| compound | symmetry | case | theory | remark | result |
|---|---|---|---|---|---|
| amorphous indium zinc oxide with an atomic In:Zn ratio of 1:2 | - | Zn atom (bonded to 4 O; 3.13 Å from the defect) at interstitial H (charge -1; as a hydroxyl; nearest metals Zn at 2.3 Å, Zn at 2.6 Å, Zn at 2.6 Å, Zn at 2.6 Å and Zn at 2.7 Å) | DFT-r2SCAN | such values missed their lab check; a learned potential made the glass; it may ionize in a larger cell; metals trap two of the electrons, and in HSE06 such forms are almost never as stable as charge +1 | quadrupole coupling C_Q of ⁶⁷Zn 27.2 MHz; field-gradient asymmetry η 0.47 |
| rock-salt tantalum monocarbide | Fm-3m | substitutional Sb on the Ta site | RPBE | not checked against measurements | isotropic principal value of the elastic dipole (positive if it expands the crystal) 11.1 eV |
| gas-phase oxidative-addition pathway from RhCl(CO) + CH3CH2I to Rh(C2H5)ClI(CO) | - | - | ωB97M-V//ωB97X-D3(BJ) | - | Eckart tunneling factor at the highest transition state (100 °C, singlet path) 1; Eckart tunneling factor at the highest transition state (200 °C, singlet path) 1; Eckart tunneling factor at the highest transition state (300 °C, singlet path) 1; Eckart tunneling factor at the highest transition state (400 °C, singlet path) 1 |
| InP | F-43m | C on In's site at the intrinsic stacking fault on (111), charge +1 | HSE06 on r2SCAN geometries (VASP) | not checked against measurements; uncertain by about 0.005 eV from the potential step across the fault | segregation energy (on the site nearest the fault plane, negative if bound, from the side of the polar fault on which the guest's energy is lower) 0.018 eV; segregation energy (on the lowest site near the fault, negative if bound, from the side of the polar fault on which the guest's energy is lower) -0.030 eV |